With DD-RSH-CAM, we obtain for a Br-on-O substitution (Br_O) in A-type lanthanum oxide (substitutional site 1a, first coordination shell 6 × La and 6 × O, average site-to-neighbour distance 2.94 Å) (remark: this charge state isn't settled) a nearest-neighbour distance dNN of Br (neighbour: La), charge -1 of 2.94 Å and an off-centre displacement of the Br atom at charge -1 of 0.00 Å.